First-principles data

Compound, Symmetry, Method, Result
GaVO4, Pnc2, r²SCAN shifted to the HSE06 gap, refractive index at long wavelengths 2.44; electronic permittivity 5.97; refractive index at 589 nm 2.59; birefringence at long wavelengths 0.269; birefringence at 589 nm 0.337; Abbe number 12
monoclinic Hf3Cu2Ga4, #12, r²SCAN, reflectance (450 nm) 44 %; reflectance (550 nm) 47 %; reflectance (633 nm) 49 %; reflectance (650 nm) 49 %
orthorhombic Mg14VZn, #38, r²SCAN, mean Bader charge (V) -3.56 e; mean Bader charge (Zn) -2.11 e
monoclinic Sr2LaPaAs4, #10, HSE, calculated least direct gap 0.76 eV; calculated band gap with spin-orbit coupling 0.64 eV; calculated least direct gap with spin-orbit coupling 0.67 eV
tetragonal GdFe2Si2, #139, r²SCAN, net magnetic moment 2.42 μB/atom
hexagonal Ti3C2S, #194, r²SCAN, reflectance (450 nm) 41 %; reflectance (550 nm) 40 %; reflectance (633 nm) 47 %; reflectance (650 nm) 48 %
orthorhombic Zr3NiGe2, #62, r²SCAN, "electrons per atom (filled shells, Zr 4d) 3.1; band centre from the Fermi level (filled shells, Zr 4d) -2.01 eV; electrons per atom (filled shells, Ni 3d) 8.8; band centre from the Fermi level (filled shells, Ni 3d) -2.36 eV; electrons per atom (filled shells, Ge 4s) 1.3; band centre from the Fermi level (filled shells, Ge 4s) -9.15 eV"
GaSiAsS, P3m1, r²SCAN+rVV10, mean Bader charge (Ga) 0.93 e; mean Bader charge (Si) 0.88 e; mean Bader charge (As) -0.92 e; mean Bader charge (S) -0.89 e
hexagonal YCu3Ga2, #194, r²SCAN, resistivity times mean free path along worst axis 20.7 ×10⁻¹⁶ Ω m²
orthorhombic Sr3Au, #63, r²SCAN+rVV10, mean Bader charge (Sr) 0.81 e; mean Bader charge (Au) -2.42 e
hexagonal Sc4InC2Sb, #187, r²SCAN, shear modulus 63.1 GPa; Young's modulus 156 GPa; Poisson ratio 0.23; density 5.00 g/cm³; hydrostatic bulk modulus 97.8 GPa; universal anisotropy index 0.09
orthorhombic RbEr2Cu3S5, #63, r²SCAN, elastic constant (C11) 138 GPa; elastic constant (C12) 48.4 GPa; elastic constant (C13) 16.7 GPa; elastic constant (C22) 109 GPa; elastic constant (C23) 30.8 GPa; elastic constant (C33) 121 GPa